At the DFT (PBEsol) level, a LaYSc2O6(0 1 0) slab (Cm) (5.1 Å thick) (remark: doubtful: it includes the strain energy of another functional's geometry) shows a surface energy γ of 1.43 J/m². At the RPBE level, a MgMnN2(1 1 0) slab (I-42d) (4.8 Å thick) (remark: doubtful: it includes the strain energy of another functional's geometry) shows a surface energy γ of 1.20 J/m². According to DFT-LDA, a 4H hexagonal Ag(0001) slab (7.0 Å thick) (remark: doubtful: it includes the strain energy of another functional's geometry) has a surface energy γ of 1.18 J/m². Experiment gives Ag (Fm-3m) a mean surface energy of 1.14 J/m² (crystal-vapour). At the DFT (PBE) level, a SnGeO4(0 0 1) slab (P21/c) (7.5 Å thick) shows a surface energy γ of 1.23 J/m².